crystal; system; functional; remark; Hf 4f7/2 binding energy shift relative to the substrate peak [eV]
clean monoclinic HfO2(-111) surface; "surface Hf atom (bonded to 6 O, and to S of the adsorbate; 1.4 Å below the adsorbate-free surface's top heavy atom) beside intact adsorbed thiophene, coverage 0.76 per nm²"; HSE06 ΔSCF on r²SCAN+rVV10 geometries; "its lab check passed, but had no case like this; less sure for a transition metal in a compound"; 0.11